DFT results

With r²SCAN+rVV10, we obtain for orthorhombic K2ZnTe2 (potassium zinc telluride) in Ibam an atomic volume of 34.7 Å³/atom.